Computed values

formula & space group & system & functional & remark & e²Qq/h for ¹⁰¹Ru [MHz] & nuclear quadrupole coupling asymmetry η \\
\hline
diamond cubic Si & Fd-3m & interstitial Ru, charge +1, spin 1/2, about D2d symmetry, nucleus: Ru with 10 Si at 2.44 to 2.77 Å, part of the defect and with the most spin & HSE06 & not checked against measurements & -81.7 & 0.00 \\